Compound; Case; Functional; Remark; Result
the bcc Mo(110) / fluorite PtAl2(110) junction; listed from the bottom up, matched at 14:4 surface cells, strained by up to 2.5%, each crystal's close-packed rows turned from the last one's by 14°; LAK + Landauer transport; "the same calculation in r2SCAN missed its lab check on sharp joins of pure metals; an idealized interface"; "area-normalized resistance 1.69 fΩ m²; mean reflection coefficient for electrons arriving from the bottom Mo layer 66.8 %; average electron reflection probability on incidence from the upper PtAl2 58.7 %; area-normalized Landauer conductance 0.3716 ×10¹⁵ S/m²"
bcc W(110)/CsCl-type RhAl(110) interface; listed from the bottom up, matched at 11:6 surface cells, strained by up to 0.9%, each crystal's close-packed rows turned from the last one's by 9°; PBEsol + Landauer transport; "the same calculation in r2SCAN missed its lab check on sharp joins of pure metals; an idealized interface"; "area-normalized resistance 3.79 fΩ m²; mean reflection coefficient for electrons arriving from the bottom W layer 80.0 %; average electron reflection probability on incidence from the upper RhAl 56.3 %; area-normalized Landauer conductance 0.1800 ×10¹⁵ S/m²"
the fcc Cu(111) / 15 atomic planes of N-terminated rock-salt TiN(111) / fcc Cu(111) junction; listed from the bottom up, matched at 13:9:13 surface cells, strained by up to 1%, each crystal's close-packed rows turned from the last one's by 14° then 14°, the two leads aligned; r2SCAN + Landauer transport; "this method missed its lab check on sharp joins of pure metals; an idealized interface"; "area-normalized resistance 2.87 fΩ m²; electron reflection coefficient R (mean) 76.2 %; area-normalized Landauer conductance 0.2655 ×10¹⁵ S/m²"
nitrogen as an impurity at the asymmetrical 52.2° (3 -4 0)//(2 -11 10) boundary (Σ = 75) in NiAl with the CsCl structure; lowest arrangement found, 3.25 solute atoms per nm²; r2SCAN + Landauer transport; "this method missed its lab check on pure metals' clean boundaries; may depend on the cell's size; may not be converged"; "area-normalized resistance 1.00 fΩ m²; average reflection probability R for electrons incident from the (3 -4 0) grain 50.6 %; average reflection probability R for electrons incident from the (2 -11 10) grain 51.1 %; area-normalized Landauer conductance 0.5065 ×10¹⁵ S/m²"
bcc Mo(110) / 7.5 F atoms per nm² / CsCl-type NiAl(110) junction; listed from the bottom up, matched at 9:6 surface cells, strained by up to 2.5%, each crystal's close-packed rows turned from the last one's by 16°; r2SCAN + Landauer transport; "this method missed its lab check on sharp joins of pure metals; an idealized interface; a lower structure may exist"; "area-normalized resistance 2.40 fΩ m²; mean reflection coefficient for electrons arriving from the bottom Mo layer 72.9 %; average electron reflection probability on incidence from the upper NiAl 71.5 %; area-normalized Landauer conductance 0.3014 ×10¹⁵ S/m²"
Σ97 (940)[001] symmetric tilt grain boundary in fcc Al; -; r2SCAN + Landauer transport; this method missed its lab check; "area-normalized resistance 0.415 fΩ m²; electron reflection coefficient R (mean) 37.0 %; area-normalized Landauer conductance 0.8924 ×10¹⁵ S/m²"
bcc W(110) / 1 atomic plane of rock-salt TiN(001) / bcc W(110) junction; listed from the bottom up, matched at 15:12:15 surface cells, strained by up to 2.2%, each crystal's close-packed rows turned from the last one's by 8° then 8°; LAK + Landauer transport; "the same calculation in r2SCAN missed its lab check on sharp joins of pure metals; an idealized interface; a layer is distorted or partly rebuilt; a lower structure may exist"; "area-normalized resistance 2.18 fΩ m²; electron reflection coefficient R (mean) 60.3 %; area-normalized Landauer conductance 0.2761 ×10¹⁵ S/m²"
Σ21 (4-21)[11-2] symmetric tilt grain boundary in rock-salt TiC; -; LAK + Landauer transport; the same calculation in r2SCAN missed its lab check on pure metals' clean boundaries; "area-normalized resistance 11.8 fΩ m²; electron reflection coefficient R (mean) 79.4 %; area-normalized Landauer conductance 0.06730 ×10¹⁵ S/m²"
junction between the tantalum-terminated (111) face of rock-salt TaN and the (111) face of face-centered cubic copper; listed from the bottom up, matched at 9:13 surface cells, strained by up to 1.2%, each crystal's close-packed rows turned from the last one's by 14°; r2SCAN + Landauer transport; "this method missed its lab check on sharp joins of pure metals; an idealized interface"; "area-normalized resistance 1.42 fΩ m²; mean probability of reflection for electrons arriving from the underlying TaN 72.7 %; R̄ (incident from top Cu) 58.5 %; area-normalized Landauer conductance 0.4609 ×10¹⁵ S/m²"
Σ3 (552)/(112) [1-10] asymmetric tilt grain boundary in iridium, fcc phase; -; LAK + Landauer transport; the same calculation in r2SCAN missed its lab check; "area-normalized resistance 0.243 fΩ m²; average reflection probability R for electrons incident from the (552) grain 31.9 %; average reflection probability R for electrons incident from the (112) grain 32.6 %; area-normalized Landauer conductance 1.326 ×10¹⁵ S/m²"
symmetric tilt grain boundary (109)[010] of C11b-type MoSi2; -; LAK + Landauer transport; "the same calculation in r2SCAN missed its lab check on pure metals' clean boundaries; sensitive to the cell, as the crystal has few channels"; "area-normalized resistance 10.4 fΩ m²; electron reflection coefficient R (mean) 53.9 %; area-normalized Landauer conductance 0.05171 ×10¹⁵ S/m²"
fcc Cu(111) / Al4-terminated Pnma Al3Ni(011) junction; listed from the bottom up, matched at 20:2 surface cells, strained by up to 2.1%, each crystal's close-packed rows turned from the last one's by 7°; PBEsol + Landauer transport; "the same calculation in r2SCAN missed its lab check on sharp joins of pure metals; an idealized interface"; "area-normalized resistance 1.19 fΩ m²; mean reflection coefficient for electrons arriving from the bottom Cu layer 65.7 %; average electron reflection probability on incidence from the upper Al3Ni 25.1 %; area-normalized Landauer conductance 0.3811 ×10¹⁵ S/m²"
the asymmetric 72° grain boundary (13 -9 -4 1)/(-12 5 7 9) in hcp Ru; -; PBEsol + Landauer transport; the same calculation in r2SCAN missed its lab check; "area-normalized resistance 0.783 fΩ m²; average reflection probability R for electrons incident from the (13 -9 -4 1) grain 52.1 %; average reflection probability R for electrons incident from the (-12 5 7 9) grain 57.1 %; area-normalized Landauer conductance 0.6973 ×10¹⁵ S/m²"
(20-21) symmetric tilt grain boundary about the [1-210] axis in hcp Re; -; PBEsol + Landauer transport; the same calculation in r2SCAN missed its lab check; "area-normalized resistance 0.882 fΩ m²; electron reflection coefficient R (mean) 51.0 %; area-normalized Landauer conductance 0.5780 ×10¹⁵ S/m²"
the asymmetric 56° grain boundary (-1 1 -10)/(1 0 1) in C11b WSi2; -; PBEsol + SOC + Landauer transport; "the same calculation in r2SCAN missed its lab check on pure metals' clean boundaries; a lower structure may exist; sensitive to the cell, as the crystal has few channels"; "area-normalized resistance 13.7 fΩ m²; average reflection probability R for electrons incident from the (-1 1 -10) grain 69.0 %; average reflection probability R for electrons incident from the (1 0 1) grain 67.1 %; area-normalized Landauer conductance 0.04961 ×10¹⁵ S/m²"
the Σ3 (77-5)/(-1 -1 11)[1-10] asymmetric tilt grain boundary in fcc Rh; -; PBEsol + Landauer transport; the same calculation in r2SCAN missed its lab check; "area-normalized resistance 0.352 fΩ m²; average reflection probability R for electrons incident from the (77-5) grain 42.8 %; average reflection probability R for electrons incident from the (-1 -1 11) grain 46.4 %; area-normalized Landauer conductance 1.267 ×10¹⁵ S/m²"